Simulation summary

With TASK, we obtain for LiCdInSe3 (lithium cadmium indium selenide) (space group Cm) (+3% biaxial strain in the (010) plane, other dimensions held) an electron effective mass of 0.26 m_0.
With PBEsol, we obtain for Rb2LaYO4 (rubidium lanthanum yttrium oxide) (space group P2/m) a harmonic mean of the directional hole effective masses of 1.076 m_0 and a median optical excitation energy of 8.601 eV.
With r2SCAN, we obtain for Zn3Hg2STe4 (space group R3m) (remark: without LO-TO splitting) a highest optical phonon frequency at Γ of 264 1/cm.
Calculations on LaPtPb2Si (space group I4mm) (-1.2% uniaxial strain along [110]) with r2SCAN yield a cell volume per atom of 24.7 Å3/atom.